Calculated properties

Q: What does r²SCAN give for a freestanding [0001]-oriented nanowire, 0.63 nm in diameter, of Al3Ir (#194) (16-atom Al12Ir4 repeat unit, competing spin configuration, largest moment 0.12 μB, sum of moments 0.3 μB) (remark: partly reconstructed from the ideal cut)?
A: The relative energy per 16-atom cell (above its nonmagnetic state) is -0.007 eV.